Computed values

S adatom on clean Rh(111), 1.01 adsorbates per nm² | rev-vdW-DF2 | shortest bond from adsorbate S to surface Rh: 2.25 Å